DFT results

bare Co(0001), reaction Mo(MeCp)(CO)2(NO) → C8H6MoNO3* + H* (by C-H scission; Mo(MeCp)(CO)2(NO) = dicarbonyl(methylcyclopentadienyl)(nitrosyl)molybdenum), 0.84 nm² cell by optB88-vdW//r²SCAN+rVV10 (remark: not checked against measurements; other bonds change too) → reaction energy (from the separated reactants to the adsorbed products) -2.10 eV
clean Si(001) 2×1, reaction GeH4(g) → GeH3* + H* (dissociative adsorption) at facing atoms of two dimer rows (bare Si and bare Si), surface cell area 2.36 nm² by RPBE//r²SCAN+rVV10 (remark: not checked against measurements; a state with two lone dangling bonds may have a lower, spin-polarized form) → reaction energy (from the separated reactants to the product) -1.38 eV
the reaction SiO* → O* + Si* on Ir(211) by r²SCAN+rVV10//rev-vdW-DF2 (remark: not checked against measurements) → reaction energy (each species adsorbed separately) 0.06 eV
reaction Al(CH3CH(CH2)CH3)3* → Al(CH3CH(CH2)CH3)2* + CH3CH(CH2)CH3* on Al-terminated Al3Ta(110) by r²SCAN+rVV10//rev-vdW-DF2 (remark: this method puts whole depositions too far uphill) → reaction energy (each species adsorbed separately) -0.19 eV
*AlH3Cl → *AlH3 + *Cl over Cu(111) by r²SCAN+rVV10//rev-vdW-DF2 (remark: this method puts whole depositions too far uphill) → reaction energy (each species adsorbed separately) 0.35 eV
surface reaction Ti(NH3)Br3(ads) → Ti(HBr)(NH2)Br2(ads) on TiN(100) with N/Ti termination by optB88-vdW//rev-vdW-DF2 (remark: this method puts whole depositions too far uphill) → reaction energy (each species adsorbed separately) 1.29 eV
the reaction AlO* → Al* + O* on Al-terminated RuAl(100) by rev-vdW-DF2 (remark: this method puts whole depositions too far uphill) → reaction energy (each species adsorbed separately) 0.86 eV
surface decomposition of CNH* to CN* + H* on the Al termination of θ-CuAl2(001) by rev-vdW-DF2 (remark: not checked against measurements; the surface itself rearranges) → reaction energy (each species adsorbed separately) 0.15 eV
surface reaction TiF4* + AlH2* ⟶ AlH2F* + TiF3* on the Al-terminated Al3Ti(110) slab by RPBE//rev-vdW-DF2 (remark: this method puts whole depositions too far uphill) → reaction energy (each species adsorbed separately) 0.35 eV
clean W(110), reaction SiH2(NEt2)2 → SiH(NEt2)2* + H* (SiH2(NEt2)2 = bis(diethylamino)silane), 1.13 nm² surface unit cell by rev-vdW-DF2//r²SCAN+rVV10 (remark: not checked against measurements) → reaction energy (from the separated reactants to the adsorbed products) -3.73 eV
N(CH3)3* + O* → CH3N(CH2)CH3* + OH* step on the (0001) surface of Ru by r²SCAN+rVV10//rev-vdW-DF2 (remark: not checked against measurements) → reaction energy (each species adsorbed separately) 0.33 eV
a-Si3N4 surface bearing 4.3 NH2 groups and 4.3 NH groups per nm², reaction N-H* + HfCl4 → N-HfCl3* + HCl, 1.16 nm² surface unit cell by rev-vdW-DF2//r²SCAN+rVV10 (remark: not checked against measurements; its edge-sharing tetrahedra may be unusually reactive; one patch of a glass that a learned potential made; the slab has a lower form) → reaction energy (from the separated reactants to the adsorbed products) -1.08 eV, reaction energy (from the separated reactants to the separated products) -0.64 eV, desorption energy of the gaseous product 0.44 eV
the reaction SiICH2CHCH2* → CH2CHCH2* + SiI* on Ni-terminated δ-Ni2Si(100) (axes b < a < c) by r²SCAN+rVV10//rev-vdW-DF2 (remark: not checked against measurements; a bond is so stretched that an adsorbate may be little more than its pieces) → reaction energy (each species adsorbed separately) 0.13 eV
step HI* + Br* → HBr* + I* on Mo(110) with a preadsorbed Br coverage of 6.2 nm⁻², 1.12 nm² surface supercell by optB88-vdW//rev-vdW-DF2 (remark: not checked against measurements) → reaction energy (each species adsorbed separately) -0.01 eV
the reaction CHCHC* → C2H2* + C* on Si-terminated hexagonal MoSi2(10-11) by r²SCAN+rVV10//rev-vdW-DF2 (remark: not checked against measurements) → reaction energy (each species adsorbed separately) 0.08 eV
reaction Al(C2H5)2(EtCp)* → Al(C2H5)(EtCp)* + C2H5* on Al/Co-terminated CoAl(110) by optB88-vdW//rev-vdW-DF2 (remark: this method puts whole depositions too far uphill; the program warned about an electronic state) → reaction energy (each species adsorbed separately) -0.30 eV